## monoclinic Zr₂YO₅Cl (P2₁/c, #14)
DFT-PBEsol results
cell volume per atom: 13.4 A^3/atom

## rhombohedral SnVTa₂C₂S₂ (R3̄m, #166)
DFT-r2SCAN results
bulk modulus B_0: 128 GPa

## Au2Ti4N3 (P-3m1), (0001) surface
DFT-r2SCAN results
remark: on (0001), next to Au
dissociative adsorption barrier of gas-phase H₂O (r2SCAN): 1.58 eV
kinetic barrier to dissociation of surface-bound H₂O with the r2SCAN meta-GGA: 1.84 eV
r2SCAN transition-state energy for H₂O dissociation: 1.58 eV
r2SCAN dissociative adsorption energy of H₂O (adjacent fragments): 1.26 eV

## tetragonal Cu₁₆TlB₁₅S₃₂ (P4̄, #81)
r2SCANh results
magnetic moment: 0.00 μ_B/atom

## monoclinic SbAs₃O₉ (P2₁/c, #14), (001) facet
DFT-r2SCAN results
specific surface energy: 0.40 J m⁻²

## tetragonal V₄AlMg₂LiO₈ (I4̄2d, #122)
r2SCAN+U results
bulk modulus B_0: 174 GPa

## monoclinic MoSnO₄F₂ (P2₁/m, #11)
r2SCAN+rVV10 results
computed direct band gap: 3.35 eV

## triclinic ordered Ba₀.₅Sr₂.₅VO₈As (P1̄, #2), (010) facet
HSE06, as a correction to r2SCAN results
remark: about 2.4 eV more on a face of like energy
electron affinity (EA) from the HSE06 hybrid functional: 0.19 eV
IP_HSE06: 5.70 eV

## orthorhombic Cd₂Mg₇O₉ (Immm, #71)
DFT-r2SCAN results
cell volume per atom: 10.2 A^3/atom

## cubic TlCo₄As₁₂ (Im3̄, #204)
DFT-r2SCAN results
magnetic moment: 0.00 μ_B/atom

## tetragonal Na₂BH₄Br (I4₁/a, #88)
DFT-HSE06 results
computed direct band gap: 6.78 eV

## Mg2V2O7 (P-3)
r2SCAN+rVV10 results
density: 3.66 g/cm3
signed distance to the hull of all other phases (positive above): 120 meV atom⁻¹
E_coh per atom: 5.74 eV per atom
experiment: Mg2V2O7 (triclinic, P-1): density 3.26 g/cm³ (from X-ray cell)

## Zn24S23 (Cm), no spin
DFT-r2SCAN results
formation energy from the elements: -0.92 eV per atom

## triclinic InCu₅Si₂Se₈ (P1, #1), start: HSE06, carriers: electrons
G₀W₀@HSE06, with spin-orbit coupling where it matters, averaged at 300 K, over all directions results
G0W0 avg. electron mass m*: 0.16 mₑ

## trigonal Cu₂LiP (P3̄m1, #164)
DFT (LDA) results
magnetic moment: 0.00 μ_B/atom

## ScNiPd4Pt8 (P-1)
DFT-r2SCAN results
computed electronic band gap: 0.00 eV

## monoclinic Zn₉C₈H₁₂Cl₁₈ (C2, #5)
DFT-r2SCAN results
magnetic moment: 0.00 μ_B/atom

## rhombohedral Ac₂AsS (R3̄m, #166)
DFT-r2SCAN results
cell volume per atom: 30.9 A^3/atom

## orthorhombic WB (Pnma, #62), interstitial hydrogen
DFT-r2SCAN results
total magnetic moment of the cell with one extra H atom relative to the pristine cell: 0.00 μ_B

## La4YON4 (C2/m)
DFT-PBEsol results
formation energy from the elements: -1.82 eV per atom

## orthorhombic Ta₄SiTe₄ (Pbam, #55)
DFT-r2SCAN results
density: 8.35 g/cm3
signed distance to the hull of all other phases (positive above): -101 meV atom⁻¹
E_coh per atom: 5.66 eV per atom
DOS at E_F: 0.05 per eV per atom

## rhombohedral Sc₆AgNaI₁₂ (R3̄, #148)
r2SCAN+rVV10 results
bulk modulus B_0: 23 GPa

## LiNiBi (F-43m), (111) surface
DFT-r2SCAN results
remark: on the Li side of (111), next to Li and Ni
r2SCAN dissociative adsorption energy of H₂ (adjacent fragments): -0.72 eV

## monoclinic VNb₂C₂ (C2/m, #12)
DFT-r2SCAN results
rigidity modulus: 138 GPa
Young's modulus E: 346 GPa

## Zn4ReN5 (Cc)
DFT-HSE06 results
formation energy from the elements: -0.03 eV per atom

## KTaN2 (R-3m), (10-17) surface
r2SCAN+rVV10 results
specific surface energy: 0.97 J m⁻²

## hexagonal Ni₂Si₃ (P6₃/mmc, #194)
DFT-r2SCAN results
rigidity modulus: 71 GPa
Young's modulus E: 187 GPa

## MgAl2Se4 (R-3m)
HSE06+D3 results
computed electronic band gap: 2.21 eV

## triclinic AlBiI₄Br₂ (P1̄, #2)
DFT-HSE06 results
computed direct band gap: 3.25 eV
computed SOC-corrected band gap: 2.12 eV

## rhombohedral Pd₂RuCo₃ (R3m, #160)
DFT-r2SCAN results
cell volume per atom: 12.8 A^3/atom

## rhombohedral AlScO₃ (R3̄, #148)
DFT-r2SCAN results
magnetic moment: 0.00 μ_B/atom

## trigonal In₂BaSiTeS₅ (P3₁, #144)
HSE06+D3 results
magnetic moment: 0.00 μ_B/atom